Calculated properties

formula	system	theory	remark	work function with the adsorbate [eV]
bare Mo(110)	adsorbed product of the step MoCl3* → MoCl2* + Cl* (earlier: MoCl5 dissociates at its bond to Cl, then the fragment gives Cl to the face), coverage 0.89 per nm²	r²SCAN on r²SCAN+rVV10 geometries	the product may have lower forms	4.37
(2×2) phase of fcc-site O on Ir(111) at 1/4 ML coverage	intact adsorbed MgCp2, at a coverage of 0.98/nm²	r²SCAN on r²SCAN+rVV10 geometries	partly dissociated, with a bond stretched by over 18%	4.11
clean Ru(0001)	intact adsorbed HCHO, at a coverage of 0.99/nm²	r²SCAN on r²SCAN+rVV10 geometries	-	4.90
RuAl(110) (clean surface)	adsorbed atomic N, at a coverage of 1.00/nm²	r²SCAN on r²SCAN+rVV10 geometries	-	4.87
fully oxygen-covered TiN(111), with the O adatoms extending the N sublattice and a third of them carrying H	intact adsorbed InMe3, at a coverage of 1.08/nm²	r²SCAN on r²SCAN+rVV10 geometries	an idealized termination	4.10
clean CoSi2(111) surface with Si–Co–Si trilayer termination	intact adsorbed SiH2(NEt2)2, at a coverage of 0.91/nm²	r²SCAN on r²SCAN+rVV10 geometries	partly dissociated, with a bond stretched by over 18%; at best metastable, as a reacted form is lower	3.86
clean (010) face of orthorhombic NiSi (Pnma, shortest axis b)	reacted HF (split into F (on Si) and H (on Si)), at a coverage of 0.89/nm²	r²SCAN on r²SCAN+rVV10 geometries	the thin slab distorts; the surface is metastable, as it has a lower form; other products may be lower	4.95